First-principles data

We ran DFT (r2SCAN) on AuPd3Ca2 (No. 166) and found that its enthalpy of formation is -0.75 eV per atom.
When Sn3YSb4 (No. 221) is calculated with DFT (PBE), the enthalpy of formation is -0.21 eV per atom.
When NiYbGeF (No. 129) is calculated with DFT (r2SCAN), the enthalpy of formation is -1.87 eV per atom.
We ran DFT (r2SCAN) on La2Ni2Zn (Immm) and found that its enthalpy of formation is -0.32 eV per atom.